First-principles data

1. Ba2CuO2Br [R-3m, no. 166], 300 K: r2SCAN+rVV10 lattice thermal conductivity (a) 4.9 W/(m K), lattice thermal conductivity (b) 4.9 W/(m K), lattice thermal conductivity (c) 4.1 W/(m K)
2. Cu2SiSeS2 [Imm2, no. 44]: r2SCAN + SOC (remark: The undoped crystal's own electrons and holes change the coefficient by 10 μV/K or more up to 10¹⁹ per cm³ at 600 K and up to 10²⁰ at 900 K, and the second set's often at heavier doping and lower temperature too. Those values, of which some even have their sign reversed, hang on the gap, and on giving electrons and holes the same relaxation time. r2SCAN usually makes a gap too narrow. HSE06 gives these bands a gap of 1.26 eV) undoped Seebeck coefficient (c, 300 K) 167 μV/K, undoped Seebeck coefficient (c, 600 K) 162 μV/K, undoped Seebeck coefficient (c, 900 K) 140 μV/K